Computed values

PBEsol run on ordered Sn0.5Ge2.5N4 (I-4) finished: mean electron effective mass = 0.18 m_e
revTPSS run on indium gallium aluminum phosphide (In3Ga2AlP6) (Pm) finished: mean electron effective mass = 0.10 m_e
r²SCAN+D3(BJ) run on alpha-PtO2 (P-3m1) finished: mean electron effective mass = 0.88 m_e
r²SCAN run on magnesium vanadium oxide (MgV2O6) (Amm2) (remark: doubtful) finished: mean electron effective mass = 1.98 m_e